Crystal	Symmetry	Case	Method	Remark	Result
c-silicon	-	In$_\text{Si}$–C$_\text{Si}$ center, in its lowest form at each charge	hybrid DFT (HSE06)	-	defect relaxation volume in charge state -1 at E$_{F}$ = E$_{VBM}$ -12.9 Å3; defect relaxation volume in charge state -1 at E$_{F}$ = E$_{CBM}$ -10.0 Å3; strain derivative of the defect formation energy, dE_f/dε, for biaxial tension in the (001) plane, q = -1, E$_{F}$ at the VBM 99 meV/%; strain derivative of the defect formation energy for uniaxial stress along [110] (tensile strain positive), charge state -1, E$_{F}$ at the VBM, minimum over defect orientations 37 meV/%; max ∂E$_{form}$/∂ε for [110] uniaxial stress, tension positive, maximum taken over orientations, charge state q = -1, ε$_{F}$ = VBM 56 meV/%
IGZO	P2/m, #10	N$_\text{O}$ defect, with its cations ordered, in its lowest form at each charge	DFT (r2SCAN)	not checked against measurements	relaxation volume ΔV$_{rel}$ of the 0 charge state 1.9 Å3